GGA-PBEsol gives AgMgSrN [F-43m] an energy of formation of 0.29 eV/atom.